## TaSe2 [P-6m2], I substituting for Se (site 1 of 4), 1 in 24
optB88-vdW results
mean density of states in a window of roughly ±0.4 eV centred on E_F: 0.648 states/eV per atom

## In4Ga2N3As3 [P3m1, trigonal]
r2SCAN+D4 results
mean density of states in a window of roughly ±0.4 eV centred on E_F: 0.117 states/eV per atom

## Sc6SnSe5 [C2/m, monoclinic], neutral Se vacancy (site 1 of 3), supercell size: 36 atoms
r2SCAN results
mean density of states in a window of roughly ±0.4 eV centred on E_F: 0.534 states/eV per atom

## Ni2B [I4/mcm, tetragonal], Sb substitutional on Ni, substitution level 1/16
LDA results
mean density of states in a window of roughly ±0.4 eV centred on E_F: 0.517 states/eV per atom

## TaSi2 [P3_212, trigonal], Pb substitutional on Si, substitution level 1/18
HSE06 results
mean density of states in a window of roughly ±0.4 eV centred on E_F: 0.245 states/eV per atom

## CeNi9Si2 [I4_1/amd, tetragonal], Pt substitutional on Ni (12-fold site), substitution level 1/18
HSE03 results
mean density of states in a window of roughly ±0.4 eV centred on E_F: 0.611 states/eV per atom

## YAl6 [P4/nbm, tetragonal]
GAM results
mean density of states in a window of roughly ±0.4 eV centred on E_F: 0.328 states/eV per atom

## Heusler MnCo2Ge, As substitutional on Mn, doped with 12.5% arsenic
BLYP results
mean density of states in a window of roughly ±0.4 eV centred on E_F: 0.413 states/eV per atom
spin polarization P close to the Fermi level: 42.08 %
total spin magnetic moment of the cell: 38.06 Bohr magnetons
highest spin magnetic moment among all atomic sites: 3.102 Bohr magnetons